{"formula": "In3GaPAs3", "sg": "P3m1, trigonal", "xc": "PBE0", "calculated smallest direct gap [eV]": 1.191}
{"formula": "Ag3GeTe4", "sg": "Pmn21", "xc": "DFT (r2SCAN)", "calculated band gap [eV]": 0.0}